Zn(i) in alpha-CaF2 was studied in G₀W₀@r²SCAN + r²SCAN relaxation energies (remark: a lower state may be missing; the host's gap may be too narrow; not converged with the cell's size; not checked against measurements), where its (+2/0) level relative to the valence band maximum equals 7.42 eV and its (0/-2) level relative to the valence band maximum equals 10.39 eV.
Within optB88-vdW//rev-vdW-DF2, Ru(EtCp)(dmpd) adsorbed on Ru(10-15) precovered with 11.8 H per nm² (1.69 nm² cell, dmpd: 2,4-dimethylpentadienyl) (remark: the same calculation in rev-vdW-DF2 missed its lab check on clean surfaces) is found to have an E_ads (negative if bound) of -2.76 eV and a change in adsorbate binding energy from the clean surface (positive = weakened, negative = strengthened) of 1.41 eV.
Within DFT-r2SCAN, wurtzite GaN co-doped with Ca (16.7% of cation sites) and Ge (16.7% of cation sites) (zero pressure, one Ga32Ca8Ge8N48 SQS) (remark: not checked against measurements) is found to have an electromechanical coupling coefficient k_t² of 2.0 %.
interstitial H in amorphous InGaZnO4 of low density (5.53 g/cm³) (168-atom sample no. 4, Fermi level at the conduction band minimum, against ½H2) was studied in DD-PBE0 (remark: a learned potential made the glass; not checked against measurements; includes a lasting rearrangement of the glass), where its lowest formation energy over all sites for a hydroxyl next to two trapped electrons at charge -1 equals -0.98 eV.
CO2 adsorbed on OH-terminated amorphous HfO2 (6.7 OH nm⁻²) (molecular adsorption, coverage 0.84 nm⁻²) was studied in r²SCAN+rVV10 (remark: one small patch, and a learned potential made the glass; at best metastable, as a reacted form is lower in r2SCAN+rVV10), where its net atoms-in-molecules (Bader) charge on the adsorbate equals -0.03 e and its adsorption-induced vacuum level shift equals 0.02 eV.
4-layer MoSe2 with AbA CaC AcA CaC stacking (sites labeled bottom to top, uppercase for anions and lowercase for cations) was studied in r²SCAN+rVV10 (remark: not checked against measurements), where its ⟨φ⟩_2 − ⟨φ⟩_1 (layer averages of the electrostatic potential at the atoms, numbered from the lowest layer) equals 54.2 mV, its interlayer charge transfer (electrons moving from layer 1 up to layer 2) equals -1.56 ×10¹² cm⁻², its ⟨φ⟩_3 − ⟨φ⟩_2 (layer averages of the electrostatic potential at the atoms, numbered from the lowest layer) equals 0.5 mV, its interlayer charge transfer (electrons moving from layer 2 up to layer 3) equals 0.01 ×10¹² cm⁻², its ⟨φ⟩_4 − ⟨φ⟩_3 (layer averages of the electrostatic potential at the atoms, numbered from the lowest layer) equals -7.4 mV and its interlayer charge transfer (electrons moving from layer 3 up to layer 4) equals 0.09 ×10¹² cm⁻².
Within rev-vdW-DF2//r²SCAN+rVV10, the etch step (*Si)(*SiH)2SiH + HF(g) → (*SiH)2SiHF + *SiH (HF breaking the Si-Si back bond) on Si(110), with one H on each top Si atom (1.25 nm² cell) (remark: not checked against measurements) is found to have a binding energy of the reactant to the surface (negative if bound) of -0.13 eV and a product energy relative to the separated reactants of -0.58 eV.
An O vacancy (charge +1; the missing O was bonded to 3 In; nearest metals In at 2.0 Å, In at 2.1 Å, In at 2.5 Å, Zn at 3.4 Å and Ga at 3.5 Å) in amorphous mixed oxide of indium, gallium and zinc in the atomic proportions 2:3:1 was studied in LAK on r²SCAN geometries (remark: not checked against measurements; a learned potential made the glass; this form is never the stable one in HSE06), where its overall ESR hyperfine broadening from In, Ga and H nuclei (standard deviation σ) equals 280.8 mT, its rms EPR linewidth ΔB_rms (whole pattern, In, Ga and H hyperfine structure, top-contributing nucleus left out) equals 89.6 mT and its spin delocalization (participation ratio, fraction of the ~170-atom cell) equals 0.051.
Within rev-vdW-DF2, Co(CH3C(O)CHC(CH2)O)(acac)2 adsorbed on Si-terminated CoSi2(111) (acac: acetylacetonate) (remark: some starts fell apart, so it may be short-lived) is found to have a shortest cobalt-cobalt bond from adsorbate to surface of 2.71 Å, a closest Co(ads)–Si(surf) contact of 2.81 Å, a closest C(ads)–Si(surf) contact of 2.00 Å, a closest O(ads)–Si(surf) contact of 1.74 Å, a maximum C–C bond distance in the adsorbate of 1.51 Å and a longest Co-O bond length in the adsorbate of 2.00 Å.
the aqueous Si(NH2)(OH)2-OSiH3 + HF reaction (Si–O cleavage, silicon oxynitride cluster model) (3 extra explicit H2O, [etchant] = 1 M, associative alternative to the lowest pathway found) was studied in ωB97M-V/SMD//B3LYP-D4 (remark: this method missed its lab check), where its effective activation Gibbs energy at 25 °C (maximum rise above the lowest preceding minimum, reactants included) equals 88.2 kJ/mol.
the HCl-assisted oxidation by H2O2 in water of the Ge-Si bond in a Ge(SiH3)(OH)2-SiH3 cluster representing SiGe (+3 explicit H2O, [preassociated etchant] = 1 M, stepwise oxidation) was studied in ωB97M-V/SMD//B3LYP-D4 (remark: this method missed its lab check; ωB97M-V's barriers for Ge and SiGe are far above those from measured etch rates), where its gas-phase electronic contribution to the activation free energy at 25 °C equals -1.5 kJ/mol, its continuum solvation contribution to ΔG‡ at 25 °C equals 25.6 kJ/mol, its ZPE contribution to ΔG‡ at 25 °C equals 2.8 kJ/mol, its thermal enthalpy term in the activation free energy at 25 °C equals -0.5 kJ/mol and its −TΔ‡S (25 °C) equals 54.1 kJ/mol.
Within rev-vdW-DF2//r²SCAN+rVV10, the etch step *NbBr3 + *Br → NbBr4(g) (the Nb is an adatom, and takes Br from the terrace) on Nb(110) with 3.3 Br per nm² on its terrace (1.23 nm² cell) (remark: not checked against measurements; other bonds change too) is found to have a surface reaction energy before product desorption of 0.32 eV.
Within harmonic transition-state theory on optB88-vdW//rev-vdW-DF2, the reaction Al(CH3)Cl* → Al(CH3)* + Cl* on Al-terminated γ-TiAl(110) (remark: the same calculation in rev-vdW-DF2 missed its lab check on barriers) is found to have a log10 of the rate constant of the forward reaction in s⁻¹ at 200 °C of 11.1, a log10 of the rate constant of the forward reaction in s⁻¹ at 300 °C of 11.4, a log10 of the rate constant of the forward reaction in s⁻¹ at 400 °C of 11.6 and a log₁₀(k_−1/s⁻¹), reverse step, per site with θ = 1 for each reacting adsorbate, T = 300 °C of 12.1.
thermal ALD of Mo on Mo(110) using MoF5 and NH3 (doses: 10 Pa for 2 s then 100 Pa for 10 s, with 5 s purges) was studied in a mean-field microkinetic model on rev-vdW-DF2 (worse than guessing on published processes) (remark: this model missed its lab check; no growth of Mo, with solid MoN favoured; that may be false, as this functional puts deposition too far uphill; not yet steady; the outcome rests on a by-product's vapour pressure, which is very unsure), where its net Mo gain per ALD cycle at a substrate temperature of 100 °C equals 0.00 atoms/nm².
Within DD-RSH-CAM, Sn(W) in 2H-WSe2 is found to have a shortest Sn–Se bond length, q = +1 of 2.64 Å, an off-centre displacement of the Sn atom at charge +1 of 0.10 Å, a shortest Sn–Se bond length, q = 0 of 2.64 Å, an off-centre displacement of the Sn atom at charge 0 of 0.06 Å, a shortest Sn–Se bond length, q = -1 of 2.61 Å and an off-centre displacement of the Sn atom at charge -1 of 0.17 Å.
An In atom (bonded to 6 O at 2.12 to 2.28 Å) (the lower in coupling of 2 such) in amorphous indium gallium oxide with an atomic In:Ga ratio of 2:1 (defect-free, melt-quenched sample 1) was studied in r²SCAN with semicore states (remark: such values missed their lab check, which had only other elements; a learned potential made the glass; the sign means little, as η is near 1), where its C_Q(¹¹⁵In) equals -71 MHz.
Within r²SCAN+rVV10 with PBEsol's Born charges and ε∞, the 8-formula-unit SrTiO3 perovskite supercell with 4 Ba substituted for Sr (one quasi-random cell, (001) film at +3% biaxial strain, space group Ama2, pseudocubic axes a ≤ b, single domain at 0 K and fixed strain) (remark: this method missed its lab check; for one orientation of the dopants; the cell is polar, so this may be a frozen ferroelectric's response; omits the quantum motion that keeps real SrTiO3 non-polar) is found to have a minimum principal static relative permittivity of 23.1, a middle eigenvalue of ε_static of 44.2 and a largest eigenvalue of the static dielectric tensor of 67.1.
gaseous (CH3)2CNCHCHNC(CH3)3 was studied in ωB97M-V//ωB97X-D3(BJ) (remark: not checked against measurements), where its adiabatic electron affinity (EA_a) equals 1.17 eV.
Within harmonic transition-state theory on r²SCAN+rVV10//rev-vdW-DF2, the reaction O2* → 2 O* on Al/Co-terminated CoAl(110) (remark: the same calculation in rev-vdW-DF2 missed its lab check on barriers; it probably has a faster way to split; the slab's lower magnetic state isn't used) is found to have a log10 of the rate constant of the forward reaction in s⁻¹ at 200 °C of 12.3, a log10 of the rate constant of the forward reaction in s⁻¹ at 300 °C of 12.5, a log10 of the rate constant of the forward reaction in s⁻¹ at 400 °C of 12.6, a log₁₀(k_−1/s⁻¹), reverse step, per site with θ = 1 for each reacting adsorbate, T = 300 °C of -26.0 and a log10 of the reactive sticking probability at 300 °C of 0.0.
Within r²SCAN+rVV10, Lu-doped wurtzite GaN with Lu on 8.33% of cation sites ((0001) film, -2% biaxial strain, Ga44Lu4N48 SQS cell, homogeneous polarization switching via the h-BN-like structure) is found to have a mean anion travel with respect to the cation sublattice of 1.342 Å and a mean effective charge of an anion over its switching displacement of -2.91 e.
Within r²SCAN+rVV10, the reaction Hf(NMe2)4 → Hf(NMe2)3* + NMe2* (Hf(NMe2)4 = tetrakis(dimethylamido)hafnium) at a full inhibitor layer of (dimethylamino)trimethylsilane (bound by SiMe3(NMe2) → SiC4H12N* + CH3*; 0.9 per nm²) on unpassivated a-Al2O3 slab without adsorbates (1.11 nm² surface unit cell) (remark: an unconfirmed saddle; one patch of a glass that a learned potential made) is found to have a dTS(Hf–O), reacting atoms of 2.13 Å, a dTS(N–Al), reacting atoms of 1.86 Å, a dTS(Hf–N), reacting atoms of 3.23 Å and a dTS(O–Al), reacting atoms of 1.77 Å.
Within a collision-limit estimate on ωB97M-V//PBE0-D3(BJ), the gas-phase reaction CoCp(CO)(py) → CoCp(CO) + pyridine (py: pyridine) (remark: not checked against measurements; a ground state's spin is unsure) is found to have an upper-limit estimate of log10(k∞ / s⁻¹) at T = 200 °C of 10.9, an upper-limit estimate of log10(k∞ / s⁻¹) at T = 300 °C of 12.1 and an upper-limit estimate of log10(k∞ / s⁻¹) at T = 400 °C of 12.9.
Within ωB97M-V/SMD//B3LYP-D4, the intermediate that forms as H3PO4 cleaves the Ga–O bond of an aqueous Ga(OH)2(H2O)-OGa(OH)2(H2O) cluster representing Ga2O3 (3 further explicit waters, etchant at 1 mol/L, a path on which the metal first binds the new group; at this point: with the bond whole and a new group other than water on the metal) is found to have a Wiberg bond index of the Ga–O bond to the leaving group of 0.42, an IAO partial charge of the central Ga of 1.36 e and a leaving-oxygen IAO charge of -0.81 e.
Within r²SCAN+rVV10, one Re atom on a free-standing graphene membrane with a F-terminated nanopore made by removing one six-membered ring, with 6 rim atoms bearing one F each (adsorption site, 72-atom periodic sheet) is found to have a vacuum level on the atom's side minus Fermi level of 4.14 eV.